Simulation summary

PBEsol on r²SCAN+rVV10 geometries run on a free-standing (001) film of 8 cation layers cut from polar orthorhombic (Pca21) ZrO2, polar axis c, bare, faces named by its polarization as cut (remark: not checked against measurements) finished: energy of the crystal that it was cut from relative to the bulk monoclinic (P21/c) phase = 52.3 meV per cation